{"formula": "half-reaction [WOCl(OH)2(H2O)2](aq) + H⁺(aq) + e⁻ ⇌ [WCl(OH)3(H2O)2](aq)", "xc": "PBE0-D3(BJ)/SMD//B3LYP-D4 with no outer waters", "remark": "the same calculation in ωB97M-V/SMD missed its lab check; the method's mean absolute error on like measurements is 0.38 V", "standard half-cell reduction potential versus SHE [V]": -0.64}
{"formula": "cathodic half-reaction [Cr(NH3)(H2O)5]³⁺ + e⁻ → [Cr(NH3)(H2O)5]²⁺ in aqueous medium", "xc": "r2SCAN-D4/SMD//B3LYP-D4 with no outer waters and a literature proton hydration energy", "remark": "the same calculation in ωB97M-V/SMD missed its lab check; the method's mean absolute error on like measurements is 0.26 V", "standard half-cell reduction potential versus SHE [V]": -0.24}
{"formula": "cathodic half-reaction [VO2F(OH)]⁻ + H2O + H⁺ + e⁻ → [VOF(OH)2(H2O)]⁻ in aqueous medium", "xc": "r2SCAN-D4/SMD//B3LYP-D4 with 12 explicit outer waters", "remark": "the method's mean absolute error on like measurements is 0.30 V", "standard half-cell reduction potential versus SHE [V]": 0.12}
{"formula": "the aqueous half-reaction [Cu(C2H3O2)3(H2O)2]⁻ + e⁻ ⇌ [Cu(C2H3O2)3]²⁻ + 2 H2O", "case": "ligand, in any protonation state: acetate", "xc": "r2SCAN-D4/SMD//B3LYP-D4 with 12 explicit outer waters", "remark": "the method's mean absolute error on like measurements is 0.30 V", "standard half-cell reduction potential versus SHE [V]": -0.18}
{"formula": "cathodic half-reaction [Ni(NH3)5(H2O)]³⁺ + e⁻ → [Ni(NH3)5(H2O)]²⁺ in aqueous medium", "xc": "ωB97M-V/C-PCM//B3LYP-D4 with no outer waters and a literature proton hydration energy", "remark": "the same calculation in ωB97M-V/SMD missed its lab check", "standard half-cell reduction potential versus SHE [V]": 2.24}
{"formula": "[Ni(HO2)(H2O2)(O2)(H2O)3](aq) + e⁻ ⇌ [Ni(HO2)3(H2O)3]⁻(aq)", "case": "ligand, in any protonation state: peroxide", "xc": "ωB97M-V/SMD//B3LYP-D4 with 12 explicit outer waters", "remark": "the method's mean absolute error on like measurements is 0.19 V; a ligand is largely a radical, so the oxidation state is only formal", "standard half-cell reduction potential versus SHE [V]": 0.61}
{"formula": "the aqueous half-reaction [Cu(C6H6NO6)(H2O)2]⁻ + e⁻ ⇌ [Cu(C6H6NO6)(H2O)]²⁻ + H2O", "case": "ligand, in any protonation state: nitrilotriacetate", "xc": "ωB97M-V/SMD//B3LYP-D4 with 12 explicit outer waters", "remark": "the method's mean absolute error on like measurements is 0.19 V", "standard half-cell reduction potential versus SHE [V]": -0.34}